Computed values

formula	space group	case	functional	remark	result	measured
N4 Ru1 Ti2 Zr1	P-6m2	-	DFT (r2SCAN)	-	formation energy -0.99 eV atom⁻¹	-
As2 La2 Pd1	P63/mmc	-	DFT (r2SCAN)	-	volume per atom 25.4 A^3/atom	-
PtMn	P4/mmm	+3% biaxial strain in the (100) plane, other dimensions held	hybrid DFT (HSE06)	-	magnetization M 0.00 μB/atom	-
Ag1 Al3 Co1 Ni1	I4/mmm	I4/mmm order with 80% unlike pairs	PBEsol+SOC	-	electronic DOS in a window of about ±0.4 eV centered on the Fermi energy 0.491 states/eV per atom	-
Pb1 Se6 Sr5	P-31m	on the lattice of Sr5PbTe6	hybrid DFT (HSE06)	-	calculated minimum direct band gap 3.022 eV	-
pyrite-type PbO2	-	+2% uniaxial strain along [111]	DFT (r2SCAN)	-	unit cell dimension a 5.394 angstrom; ρ 10.13 g/cm^3; avg. NN distance r_NN 2.192 angstrom; smallest first-neighbour distance of lead 2.183 angstrom; maximum first-shell bond length around lead 2.228 angstrom; strain averaged over the two transverse directions -0.560 %	unstrained PbO2 (plattnerite (tetragonal, C4), P42/mnm): density 9.643 g/cm³
Al4 As1 In1 P1 Sb3	P1	P1 order with 60% unlike pairs	DFT (PBEsol)	-	volume per atom 26.8 A^3/atom	-
S2 Se4 Sn2 Ti1	P-3m1	-	r2SCAN+rVV10	-	ρ 5.098 g/cm^3; avg. NN distance r_NN 2.619 angstrom; unit cell dimension a 3.706 angstrom; c-axis lattice parameter 18.22 angstrom; mean distance between the tin site and the 6 closest atoms 2.682 angstrom	-
Al11 Ti5	P4mm	+2.4% uniaxial strain along [110]	BEEF-vdW	-	volume per atom 16.1 A^3/atom	-
β-InSe	P63/mmc	-2% biaxial strain in the (0001) plane	r2SCAN+D3(BJ)	-	lattice strain Δd/d_0 of the (0001) planes 1.297 %	-
Sb8 Se9	R-3m	-	rev-vdW-DF2	without LO-TO splitting	highest optical phonon frequency at Γ 197 cm⁻¹	-
Al1 Mo1 Nb2	P42/mmc	-	LAK	doubtful: it includes the strain energy of another functional's geometry	energy relative to the Fm-3m ordering -17.81 meV/atom	-
La3 Lu1 O9 Y2	P3m1	-2.25% biaxial strain in the (10-10) plane, other dimensions held	DFT (PBEsol)	doubtful	hole eff. mass (directional harmonic avg.) 3.477 m0	-
Al1 Ni1 Ru2	Fm-3m	-	DFT (PBEsol)	-	elastic constant C44 180.5 GPa; Poisson's ratio from the Hill-averaged bulk and shear moduli 0.315; polycrystalline longitudinal sound velocity 6.378 km s⁻¹; aggregate shear-wave velocity V_S 3.313 km s⁻¹; θ_D from the mean sound velocity 474.5 K	-
S2 Se2 Te2 Zr3	P3m1	P3m1 order with 26% unlike pairs	rev-vdW-DF2	-	formation energy -1.16 eV atom⁻¹	-
Cd2 Mg2 S3 Se1	R3m	-	DFT (PBEsol)	-	volume per atom 24.5 A^3/atom	-